Simulation summary

Compound; Case; Method; Remark; Result
the reaction Co(iPr-amd)2* → Co(iPr-amd)* + iPr-amd* on Si-terminated CoSi2(111) precovered with 2.0 N(CH3)2 per nm²; 1.49 nm² cell, iPr-amd: N,N'-diisopropylacetamidinate; RPBE//rev-vdW-DF2; "a lower path may have been missed; only an estimate, as no saddle converged; may be bound too weakly, as this method favours another spin; the reactant is unbound in this method, so this means little"; ETS − EIS, with the adsorbed reactant as initial state 2.54 eV
reaction MoHCp(CO)3* → MoCp(CO)3* + H* on Mo(110) precovered with 1.7 (Cp) per nm²; simulation cell of 1.75 nm² in the surface plane; RPBE//rev-vdW-DF2; "an adsorbed state may be short-lived; it may split as it lands"; ETS − EIS, with the adsorbed reactant as initial state 0.00 eV
cyclo[CH2CH2CH2CH2CHCH]_ads → cyclo[CH2CH2CH2CHCHCH]_ads + H_ads at the Al/Ru-terminated RuAl(110) surface; -; r²SCAN+rVV10//rev-vdW-DF2; "the same calculation in rev-vdW-DF2 missed its lab check; the slab's lower magnetic state isn't used"; "ETS − EIS, with the adsorbed reactant as initial state 0.08 eV; ETS relative to the gas-phase reactant -1.33 eV"
surface reaction Si2H6(a) → 2 SiH3(a) on Si-terminated NiSi2 (111) precovered with 15.6 Ni per square nanometre; simulation cell of 1.15 nm² in the surface plane; rev-vdW-DF2; "this method missed its lab check on clean surfaces' barriers; the surface itself rearranges; an adsorbate has partly split"; ETS − EIS, with the adsorbed reactant as initial state 0.41 eV
surface reaction CH2NH2_ads → CHNH2_ads + H_ads on NiSi(010) terminated by both Ni and Si atoms (axis convention b < a < c); -; rev-vdW-DF2; this method missed its lab check; ETS − EIS, with the adsorbed reactant as initial state 1.43 eV
Br loss from SiBr2N(CH3)2* to give SiBrN(CH3)2* and Br* on Si-terminated C49-TiSi2(021) (a axis shortest, b axis longest); -; optB88-vdW//rev-vdW-DF2; the same calculation in rev-vdW-DF2 missed its lab check; ETS − EIS, with the adsorbed reactant as initial state 0.10 eV
Al(N(CH3)2)(CH3)2* → Al(CH3)2* + N(CH3)2* on the Al-terminated D0_23-ZrAl3(110) surface; -; optB88-vdW//rev-vdW-DF2; the same calculation in rev-vdW-DF2 missed its lab check; "ETS − EIS, with the adsorbed reactant as initial state 0.99 eV; ETS relative to the gas-phase reactant -0.98 eV"
the reaction Ir(Me-amd)(CO)2* → Ir(CO)2* + Me-amd* on Ir(111) precovered with 1.9 Me-amd per nm²; 1.61 nm² cell, Me-amd: N,N'-dimethylacetamidinate; RPBE//rev-vdW-DF2; "DFT didn't follow the whole path; the reactant is unbound in this method, so this means little; the top lies below the separated reactants or products"; ETS − EIS, with the adsorbed reactant as initial state -0.06 eV
the reaction CH3CHC* → CH2CHC* + H* on Rh(100); -; optB88-vdW//rev-vdW-DF2; the same calculation in rev-vdW-DF2 missed its lab check; ETS − EIS, with the adsorbed reactant as initial state 0.61 eV
decomposition of SiHCl3* to SiHCl2* + Cl* over Co/Si-terminated CoSi(100) in the presence of coadsorbed CH2CHCH2 (3.4 nm⁻²); simulation cell of 1.17 nm² in the surface plane; RPBE//rev-vdW-DF2; "the layer rearranges into a higher form than its reference, and a lower one may exist; the barrier may be too high, as the path starts above the reactants' lowest state; the barrier may be too low, as DFT didn't follow the whole path; the reactant is unbound in this method, so this means little"; ETS − EIS, with the adsorbed reactant as initial state 0.75 eV
the reaction Ru(acac)2(CO)2* → Ru(acac)2(CO)* + CO* on Ru(0001) precovered with 5.7 CO per nm²; 1.59 nm² cell, acac: acetylacetonate; rev-vdW-DF2; this method missed its lab check on clean surfaces' barriers; ETS − EIS, with the adsorbed reactant as initial state 0.34 eV
surface reaction C5H5* → cyclo[CCHCHCHCH]* + H* over Cu(111); -; r²SCAN+rVV10//rev-vdW-DF2; the same calculation in rev-vdW-DF2 missed its lab check; ETS − EIS, with the adsorbed reactant as initial state 1.89 eV
reaction Al(dmap)(CH3)* → Al(dmap)* + CH3* on Al-terminated Ni2Al3(10-11); dmap: 1-dimethylamino-2-propoxide; RPBE//rev-vdW-DF2; -; ETS − EIS, with the adsorbed reactant as initial state 0.88 eV
reaction PtF6* → PtF5* + F* on Si-terminated PtSi(011) (axes b < a < c) precovered with 5.1 F per nm²; simulation cell of 1.58 nm² in the surface plane; RPBE//rev-vdW-DF2; "the surface itself rearranges; an adsorbed state may be short-lived; the barrier may be too high, as the path starts above the reactants' lowest state; the layer rearranges into a higher form than its reference, and a lower one may exist; a lower path, on which other bonds change too, may exist; further bonds break past the saddle"; ETS − EIS, with the adsorbed reactant as initial state 0.35 eV
decomposition of adsorbed Mo(NH2)(PF3)5 to adsorbed Mo(NH2)(PF3)4 and PF3 over the Mo/N-terminated (001) surface of β-Mo2N; -; optB88-vdW//rev-vdW-DF2; the same calculation in rev-vdW-DF2 missed its lab check; ETS − EIS, with the adsorbed reactant as initial state 0.70 eV
the reaction SiH3CH3* → SiH2CH3* + H* on Si-terminated IrSi(011) (axes b < a < c) precovered with 8.9 CH3 per nm²; 1.57 nm² cell; rev-vdW-DF2; "this method missed its lab check on clean surfaces' barriers; the layer rearranges into a lower form than its reference; the layer has a lower arrangement that the search missed; counts from the reactant's rearranged layer; the top may be too high, as its layer is in a higher form than the reactant's"; ETS − EIS, with the adsorbed reactant as initial state 2.06 eV
CH3NC(CH2)NCH3* → CH3NC(CH2)NCH2* + H*, Al/Cu-terminated θ-CuAl2(101); -; rev-vdW-DF2; this method missed its lab check; ETS − EIS, with the adsorbed reactant as initial state 1.14 eV
step Al(C2H5)3Cl* → Al(C2H5)2Cl* + C2H5* on the (001) surface of η2-CuAl (b < c < a) with Al/Cu termination; -; RPBE//rev-vdW-DF2; -; ETS − EIS, with the adsorbed reactant as initial state 0.58 eV
surface reaction SiH3Cl_ad → SiH3_ad + Cl_ad on Si-terminated MoSi2(112) (tetragonal phase) in the presence of 16.9 coadsorbed F per nm²; simulation cell of 1.24 nm² in the surface plane; optB88-vdW//rev-vdW-DF2; "the same calculation in rev-vdW-DF2 missed its lab check on clean surfaces' barriers; the surface itself rearranges; the layer has a lower arrangement that the search missed; may include a further rebuilding of the surface"; ETS − EIS, with the adsorbed reactant as initial state 2.87 eV
loss of H from N(CH3)2* giving CH3NCH2* + H* on Si-terminated MnP-type RhSi(011), axes b < a < c, pre-dosed with 12.6 Si per nm²; simulation cell of 1.58 nm² in the surface plane; rev-vdW-DF2; "this method missed its lab check on clean surfaces' barriers; the surface itself rearranges; the search may have missed a lower arrangement of the layer; the barrier may be too low, as DFT didn't follow the whole path"; "ETS − EIS, with the adsorbed reactant as initial state 1.06 eV; Ea,rev (from separately adsorbed products) 1.36 eV; ΔETS relative to the clean surface (gas-phase reference for both) 0.32 eV"
*Hf(NH3)Br3 → *Hf(NH2)Br3 + *H on the Hf/N-terminated HfN(100) facet; -; optB88-vdW//rev-vdW-DF2; "the same calculation in rev-vdW-DF2 missed its lab check; the barrier may be too low, as DFT didn't follow the whole path"; ETS − EIS, with the adsorbed reactant as initial state 0.30 eV
SiH2I2* dissociation to SiH2I* + I* on the (100) face of Ni-terminated δ-Ni2Si, axes chosen so that b < a < c, carrying 13.4 Si per nm²; simulation cell of 1.05 nm² in the surface plane; rev-vdW-DF2; "this method missed its lab check on clean surfaces' barriers; the surface itself rearranges; the saddle is mainly another motion than the bond's breaking"; "ETS − EIS, with the adsorbed reactant as initial state 0.23 eV; Ea,rev (from separately adsorbed products) 1.83 eV; ETS relative to the gas-phase reactant -0.40 eV"
SiHCl3(ads) → SiHCl2(ads) + Cl(ads) on Si-terminated tetragonal WSi2(112), CH3-precovered at 4.8 nm⁻²; simulation cell of 1.24 nm² in the surface plane; r²SCAN+rVV10//rev-vdW-DF2; "the same calculation in rev-vdW-DF2 missed its lab check on clean surfaces' barriers; the barrier may be too high, as the path starts above the reactants' lowest state; the layer rearranges into a higher form than its reference, and a lower one may exist"; "ETS − EIS, with the adsorbed reactant as initial state 1.94 eV; ETS relative to the gas-phase reactant 1.64 eV; ΔETS relative to the clean surface (gas-phase reference for both) 1.42 eV"
the reaction cyclo[C(CH2)CCHCHCH]* → cyclo[C(CH)CCHCHCH]* + H* on Si-terminated ZrSi2(021) (axes c < a < b); -; optB88-vdW//rev-vdW-DF2; "the same calculation in rev-vdW-DF2 missed its lab check; the barrier may be far too high, as the path may not begin at the reactant's lowest pose"; ETS − EIS, with the adsorbed reactant as initial state 1.00 eV
reaction Ti(N(CH3)2)2Cl2* → Ti(N(CH3)2)Cl2* + N(CH3)2* on Al-terminated Al3Ti(110) precovered with 2.9 CH3CH(CH2)CH3 per nm²; simulation cell of 1.4 nm² in the surface plane; RPBE//rev-vdW-DF2; "the layer rearranges into a higher form than its reference, and a lower one may exist; the search may have missed a lower arrangement of the layer; the reactant is unbound in this method, so this means little"; ETS − EIS, with the adsorbed reactant as initial state 0.64 eV
the reaction Al(CH3CH(CH2)CH3)2(EtCp)* → Al(CH3CH(CH2)CH3)2* + (EtCp)* on Al-terminated NiAl(100); -; RPBE//rev-vdW-DF2; "a bond is so stretched that an adsorbate may be little more than its pieces; an adsorbate's ring lies on the surface, and has nearly left its metal; the path may not begin at the reactant's pose; further bonds break past the saddle"; ETS − EIS, with the adsorbed reactant as initial state 0.54 eV
decomposition of adsorbed SiClF2 to adsorbed SiClF and adsorbed F on silicon-terminated HfSi(210) (indexed with b < c < a); -; r²SCAN+rVV10//rev-vdW-DF2; the same calculation in rev-vdW-DF2 missed its lab check; ETS − EIS, with the adsorbed reactant as initial state 0.42 eV
reaction Ti(HN(CH3)2)(N(CH3)2)(NH2)(Cp)* → Ti(N(CH3)2)(NH2)(Cp)* + HN(CH3)2* on N/Ti-terminated TiN(100); -; RPBE//rev-vdW-DF2; -; ETS − EIS, with the adsorbed reactant as initial state 0.23 eV
the reaction Ta(NH2)Cp(CO)2* → TaCp(NH)(CO)2* + H* on N-terminated ε-TaN(10-11); -; optB88-vdW//rev-vdW-DF2; the same calculation in rev-vdW-DF2 missed its lab check; ETS − EIS, with the adsorbed reactant as initial state 0.45 eV